Calculated properties

compound	symmetry	system	method	remark	result
K2ScSbTe4	P2/m	-	r2SCAN+rVV10	doubtful	hole eff. mass (directional harmonic avg.) 0.588 mₑ
cubic Laves phase NdPt2	-	-	MS-B86bl	-	D(E) averaged from about 0.4 eV below to about 0.4 eV above E_F 1.593 states/eV per atom; spin polarisation near the Fermi level 66.28 %; maximum local spin moment 3.052 Bohr magnetons
Sc4SnC2Se	P-6m2	-	DFT-PBEsol	-	volume per atom 16.9 Å3/atom
Ba2Tl2O5	Ima2	+2.4% biaxial strain in the (001) plane, other dimensions held	DFT-r2SCAN	-	minimum optical phonon frequency ω_min at the Γ point (imaginary modes negative) -346.2 cm-1
ordered Hg0.5Cd0.5Se	R3m	on the lattice of HgZnSe2	PET-OMat-S (machine-learned potential)	without LO-TO splitting	maximum zone-center phonon frequency (no LO-TO splitting) 210 cm-1
lithium tetrathiophosphate	P-43m	-	r2SCAN-L	-	formation energy per atom -1.00 eV per atom
VSTe	P3m1	-	PBEsol+DMFT	-	theoretical E_g 0.00 eV
K2ScSbS4	P2/m	-	SevenNet-0+D3(BJ) (machine-learned potential)	-	G_VRH 20.37 GPa; Young's modulus (Voigt–Reuss–Hill average) 52.70 GPa; maximum zone-centre phonon frequency ω_max of the modelled cell 264.0 cm-1; Poisson's ratio ν_H in the Hill approximation 0.293; isotropic aggregate V_P 4.635 km s⁻¹; transverse wave speed c_T in a polycrystalline solid 2.506 km s⁻¹
Ti2HfVGe2	P-4m2	-	DFT-r2SCAN	-	minimum optical phonon frequency ω_min at the Γ point (imaginary modes negative) 113.1 cm-1
MgMnNi4Au2N2	I4/mmm	-	OFR2	not the ground state	formation energy per atom -0.30 eV per atom
CaCdAl8O14	C2	+1.5% uniaxial strain along [010]	DFT-r2SCAN	-	unit cell dimension a 12.67 angstrom; cell length b 9.004 angstrom; lattice parameter c 5.405 angstrom; calculated density 3.317 g cm⁻³; average nearest-neighbor distance 1.797 angstrom; distance from oxygen to the closest atom in its first coordination shell 1.733 angstrom
In4SiGe3O14	R-3m	-	MACE-MPA-0 (machine-learned potential)	-	G_VRH 78.87 GPa; Young's modulus (Voigt–Reuss–Hill average) 208.5 GPa; maximum zone-centre phonon frequency ω_max of the modelled cell 781.3 cm-1; Poisson's ratio ν_H in the Hill approximation 0.322; isotropic aggregate V_P 6.751 km s⁻¹; transverse wave speed c_T in a polycrystalline solid 3.461 km s⁻¹